{"formula": "dried amorphous SiO2, with strained, exposed Si and 1.4 free OH per nm²", "case": "surface Si atom (bonded to 3 O, and to O of the adsorbate; 1.5 Å below the adsorbate-free surface's top heavy atom) beside reacted Si(OEt)4 (split into C6H15O3Si (on O) and C2H5O (on Si)), coverage 0.69 per nm²", "xc": "PBEsol ΔSCF on r²SCAN+rVV10 geometries", "remark": "its lab check passed, but had no case like this; one small patch, and a learned potential made the glass; the surface is metastable, as it has a lower form; other products may be lower", "Si 2p3/2 core-electron binding energy (CEBE) from the adsorbate-free substrate's vacuum level on a scale anchored to one measured line [eV]": 108.78, "Si 2p3/2 binding energy shift relative to the substrate peak [eV]": 0.21}
{"formula": "bare (100)-oriented silicon surface with asymmetric dimers in a primitive (2×2) pattern", "case": "surface Si atom (bonded to 3 Si, and to C of the adsorbate; 0.3 Å below the adsorbate-free surface's top heavy atom; one of 2 alike) beside reacted Pt(MeCp)Me3 (split into C8H13Pt (on Si) and CH3 (on Si)), adsorbate coverage of 0.85 per nm²", "xc": "HSE06 ΔSCF on r²SCAN+rVV10 geometries", "remark": "its lab check passed, but had no case like this; other products may be lower", "Si 2p3/2 core-electron binding energy (CEBE) from the adsorbate-free substrate's vacuum level on a scale anchored to one measured line [eV]": 104.53, "Si 2p3/2 binding energy shift relative to the substrate peak [eV]": 0.24}